Si-H-terminated α-cristobalite SiO2(101) (4.9 groups/nm²), tricarbonyl(trimethylenemethane)ruthenium adsorbed, cell footprint 1.63 nm² by rev-vdW-DF2//r2SCAN+rVV10 (remark: not checked against measurements) → molecular adsorption energy, E(surface + molecule) − E(surface) − E(molecule) -0.35 eV
vitreous Al2SiO5, one H2O molecule, at the bottleneck of one simulation cell, centered 1.8 Å from the nearest atom of the unperturbed glass, shortest guest–host contact H···O 1.56 Å by PBE0-D3(BJ) on r2SCAN+rVV10 geometries (remark: not checked against measurements; a learned potential made the glass; bonds of the glass change; for the intact gas, which may also react with the glass) → permeation activation energy E_P (maximum along the most favorable pathway through the glass, measured from the free gas) 0.76 eV, E_TS − E_min for diffusion (TS: highest point of the easiest path through the glass, min: lowest-energy site) 2.39 eV
Ta in place of one Al atom in the top plane of the Al-terminated θ-CuAl2(001) surface by rev-vdW-DF2 (remark: this method missed its lab check on pure metals) → substitutional formation energy E_form (Ta supplied by solid tantalum, Al removed to solid aluminum) 1.30 eV, energy of the impurity at this site relative to the same kind of site 4.7 Å deep (negative means more stable here) 0.82 eV
InGaZnO4 in P2/m, S on O's site, with its cations ordered, on the O site with 1 Ga + 3 In neighbours at a mean 2.15 Å, net spin 0 μB at charge +6 and 1 μB at charge +5, in a metastable form at charge +6 by HISS (remark: it has rearranged away from the named sites; the same atoms are lower as another defect; one charge is never the lowest (negative U); an unsure charge correction; this method missed its lab check) → transition level ε(6+/5+) measured from the VBM 2.10 eV, transition level ε(6+/5+) measured down from the CBM 1.94 eV
hexagonal lanthanum oxide in P-3m1, No. 164, Si_i diffusion, path: the lowest for long-range travel within one plane, charge 0 by HSE06 hybrid DFT (remark: not checked against measurements) → activation barrier for hopping 1.12 eV
amorphous In-Ga-Zn-O (In:Ga:Zn = 3:1:1), In atom (bonded to 6 O; to 5 O without the defect; 3.78 Å from the defect) at an O vacancy (charge +2; the missing O was bonded to 2 In, 1 Ga and 1 Zn; nearest metals Zn at 2.1 Å, In at 2.4 Å, Ga at 2.5 Å, In at 2.7 Å and Zn at 3.3 Å) by r2SCAN meta-GGA (remark: not checked against measurements; a learned potential made the glass; includes a lasting rearrangement of the glass; without the cell's charged background, about 0.2 eV higher per unit of positive charge; with the core hole its sign may differ) → In 1s binding energy shift without final-state effects, relative to the In average in the defect-free film -0.01 eV, defect-induced initial-state shift in the In 1s binding energy of the same atom 0.17 eV
gas-phase dissociative electron attachment e⁻ + ScHEt2 → ScHEt + C2H5⁻ by ωB97M-V//ωB97X-D3(BJ) (remark: not checked against measurements) → thermochemical threshold at 0 K 3.11 eV
interstitial B at the Σ7 (321)[-111] symmetric tilt grain boundary in CsCl-type RuAl, lowest-energy interstitial site, one solute atom per 1.00 nm² by r2SCAN meta-GGA (remark: not checked against measurements) → E_seg relative to a bulk RuAl interstitial site (negative = bound) -1.48 eV
two-atom system of uncharged O and Xe in free space, classical trajectories on the repulsive branch of the lowest potential curve found, at the stated c.m. energy by scalar-relativistic r2SCAN (remark: not checked against measurements) → σ_MT(E = 100 eV) 3.19 Å², σ_MT(E = 300 eV) 1.93 Å², σ_MT(E = 1000 eV) 0.930 Å², σ_MT(E = 3000 eV) 0.425 Å²
polar orthorhombic Hf0.5Zr0.5O2 (space group 29) with cation-site Al at 6.25% and compensating O vacancies on 1.56% of the O sublattice, uniform cation-plane-crossing switching path through Pbcm (oxygen crosses), (111) film, ε_biax = 0%, one quasirandom Hf15Zr15Al2O63 cell by HSE06 on r2SCAN+rVV10 geometries → calculated electronic band gap (at the transition state) 4.93 eV
wurtzite ZnO with Li on 8.33% of the cation sites and Ga on 8.33% of the cation sites, stress-free, one quasi-random Zn40Li4Ga4O48 cell by HSE06 hybrid DFT (remark: the same calculation in r2SCAN+rVV10 missed its lab check) → basal-plane high-frequency permittivity ε_∞,11, 3 ∥ c 3.62, optical dielectric constant along the c-axis 3.67
bixbyite In2O3 in Ia-3, vacancy of In next to a vacancy of O, charge -1, on the In site with 6 O at 2.13 to 2.23 Å, atom: In with 6 O at 2.07 to 2.28 Å, 3.3 Å from the defect by r2SCAN meta-GGA → ground-state partial charge on indium from Bader analysis 1.94 e, In Bader charge variation ΔQ with respect to the perfect lattice 0.00 e
GaEt3 adsorbed on bare TiN(111), ending in Ti, coverage 1.08 per nm², intact by rev-vdW-DF2 (remark: at best metastable, as a reacted form is lower in r2SCAN+rVV10) → shortest bond from adsorbate Ga to surface Ti 2.68 Å
gaseous RhH2Cl, name: chlorodihydridorhodium by ωB97M-V//ωB97X-D3(BJ) (remark: a species has a lower, rearranged form) → proportion of Rh 4d character in the vertically ionised molecular orbital 64 %, proportion of Cl 3p character in the vertically ionised molecular orbital 35 %, r_rms of the orbital vacated on vertical ionisation 1.5 Å
gas-phase reaction SbPh3 → SbPh2 + Ph by a collision-limit estimate on CCSD(T)//PBE0-D3(BJ) (remark: not checked against measurements) → log10 of the upper limit to the high-pressure-limit rate constant (s⁻¹) at 200 °C -12.0, log10 of the upper limit to the high-pressure-limit rate constant (s⁻¹) at 300 °C -6.3, log10 of the upper limit to the high-pressure-limit rate constant (s⁻¹) at 400 °C -2.4
anatase titanium dioxide in I41/amd, No. 141, Fe incorporated on the Ti sublattice by r2SCAN meta-GGA → N_unpaired (q = +1) 3, N_unpaired (q = 0) 4, N_unpaired (q = -1) 5, N_unpaired (q = -2) 4, m_loc(Fe), q = +1, PAW-sphere projection 2.51 μB, m_loc(Fe), q = 0, PAW-sphere projection 3.34 μB
reaction NiCp2* → Ni(Cp)* + (Cp)* on Ni-terminated δ-Ni2Si(100) (axes b < a < c) precovered with 6.4 CH3 per nm², 1.57 nm² of surface per periodic cell by rev-vdW-DF2 (remark: a lower path may have been missed; DFT didn't follow the whole path) → d(Ni–C) at the transition state for the bond being cleaved 2.55 Å, TS imaginary mode frequency with a frozen slab (absolute value) 54 cm^-1, Bader charge on the adsorbate in the transition state (net) 0.05 e, ZPE correction to E_a,fwd -0.04 eV
gas-phase reaction RhCl2 → RhCl + Cl by ωB97M-V//PBE0-D3(BJ) (remark: not checked against measurements; unsure, as CCSD(T) disagrees; spin-orbit coupling is treated only roughly) → bond dissociation enthalpy at 298 K 301.6 kJ mol⁻¹, Gibbs free energy change of the reaction at 298 K and 1 bar 265 kJ mol⁻¹, Gibbs free energy change of the reaction at 500 K and 1 bar 239 kJ mol⁻¹, Gibbs free energy change of the reaction at 700 K and 1 bar 212 kJ mol⁻¹
beta-silicon nitride, Ag incorporated on the Si sublattice, most stable geometry for each charge state by HSE06 hybrid DFT (remark: not checked against measurements) → transition level ε(2-/3-) measured from the VBM 3.20 eV, pressure coefficient of the energy separation from the VBM up to the (-2/-3) level 13 meV/GPa, d(E_C − E_T)/dp, -2/-3 level 1 meV/GPa
corundum (alumina), Cl incorporated on the O sublattice, 1×10²⁰ cm⁻³ of defects in the +1 charge state, neglecting phonon-carrier scattering by HSE06 (partly with r2SCAN force constants) + T-matrix and Boltzmann transport (remark: the same calculation in r2SCAN missed its lab check on dopants that give free carriers; the defect's scattering is probably a little low) → average phonon-defect scattering rate at 2 THz 0.32 ns⁻¹, average phonon-defect scattering rate at 3 THz 1.8 ns⁻¹, average phonon-defect scattering rate at 4 THz 7.0 ns⁻¹, average phonon-defect scattering rate at 6 THz 120 ns⁻¹, average phonon-defect scattering rate at 8 THz 130 ns⁻¹, average phonon-defect scattering rate at 12 THz 140 ns⁻¹
initially bare Cu(111), after adsorbing 4.6 O per nm², reaction H2O(g) → O(surface) + H2(g), 0.66 nm² cell by r2SCAN+rVV10 (remark: this method missed its lab check) → cumulative average reaction energy up to this coverage, starting from zero 0.59 eV
RuCp2 adsorbed on Ru(10-11) by rev-vdW-DF2 (remark: this method missed its lab check on binding energies) → adsorption free energy in the harmonic approximation at 200 °C and 10 Pa -0.14 eV, adsorption free energy in the harmonic approximation at 300 °C and 10 Pa 0.11 eV, adsorption free energy in the harmonic approximation at 400 °C and 10 Pa 0.35 eV
monoclinic HfO2 in P21/c, interstitial Ti, net spin 1 μB at charge -1 and 0 μB at charge -2 by r2SCAN meta-GGA (remark: one charge would lose its carrier to a band; this method missed its lab check) → transition level ε(1-/2-) measured from the VBM 4.64 eV, transition level ε(1-/2-) measured down from the CBM -0.06 eV
two-atom system of uncharged Br and Ba in free space, classical trajectories on the repulsive branch of the lowest potential curve found, at the stated c.m. energy by scalar-relativistic r2SCAN (remark: not checked against measurements) → σ_MT(E = 100 eV) 5.70 Å², σ_MT(E = 300 eV) 3.44 Å², σ_MT(E = 1000 eV) 1.84 Å², σ_MT(E = 3000 eV) 0.962 Å²
monoclinic gallium oxide, Ga vacancy, Ga site with 4 O ligands, mean bond length 1.84 Å, net spin moment 2 μB when the charge is -1 and 1 μB when it is -2, metastable geometry at charge -1 by HISS (remark: one charge is never the lowest (negative U); such values missed their lab check) → emission FWHM at 0 K for electron capture in charge state -1 0.62 eV
HF-mediated Si–Ge bond scission in the SiGe model cluster SiHF2-GeH3 in water, 1 M etchant, 3 more waters treated explicitly, associative channel by PBE0-D3(BJ)/SMD//B3LYP-D4 (remark: this method missed its lab check; ωB97M-V's barriers for Ge and SiGe are far above those from measured etch rates) → Δ‡G at 25 °C (greatest increase from the reactants or any preceding local minimum) 67.0 kJ mol⁻¹, lg(k/s⁻¹) per bond from Eyring theory at 25 °C and c(etchant) = 1 mol/L 1.1
3C-SiC in F-43m, Te on C's site, with the pure elements as reservoirs by rev-vdW-DF2 with HSE06 band edges (remark: not converged with the cell's size; an unsure finite-size correction; not checked against measurements) → formation energy with the Fermi level at midgap 5.94 eV, lowest-formation-energy charge state at midgap 2 e
gallium nitride in P63mc, No. 186, 30° Shockley partial dislocation on the basal plane, Burgers vector 1/3⟨1-100⟩, line along ⟨11-20⟩, glide plane (0001), core structure: Ga core: glide set, with its core atoms paired along the line; N core: glide set, unreconstructed, dipole array with cores 15 Å apart by r2SCAN meta-GGA (remark: not checked against measurements; the cell has little or no gap, so it may not be converged) → mean core energy of the Ga and N cores for a core radius of one Burgers vector 0.426 eV/Å, average line energy of the Ga- and N-terminated dislocation cores, sum of core, elastic strain and fault terms 0.793 eV/Å
dissociative ionization of gaseous LaS by electron impact to give La + S⁺ + 2 e⁻ by B2GP-PLYP-D3(BJ)//ωB97X-D3(BJ) (remark: not checked against measurements; includes a large, rough spin-orbit shift; spin-contaminated; an atom's spin-orbit lowering may be too small) → thermochemical threshold at 0 K 16.15 eV
Ge-Ge bond cleavage in Ge(GeH3)F2-GeH3 (a cluster model of germanium) by HF2⁻ in aqueous solution, 3 additional explicit waters, etchant concentration 1 mol/L, associative mechanism, alternative to the lowest-energy path located by ωB97M-V/C-PCM//B3LYP-D4 (remark: this method missed its lab check; rough, as a constrained structure stands in for a saddle; ωB97M-V's barriers for Ge and SiGe are far above those from measured etch rates) → Δ‡G at 25 °C (greatest increase from the reactants or any preceding local minimum) 127.6 kJ mol⁻¹
greenockite (cadmium sulfide), Sb incorporated on the Cd sublattice by r2SCAN+rVV10 with HSE06 band edges (remark: a charge may not be stable; an unsure finite-size correction) → transition level ε(3+/2+) measured from the VBM 0.09 eV, transition level ε(3+/2+) measured down from the CBM 2.14 eV
the gas-phase dissociation RuCpH → RuH + Cp by ωB97M-V//ωB97X-D3(BJ) (remark: not checked against measurements) → dissociation energy at 0 K 3.75 eV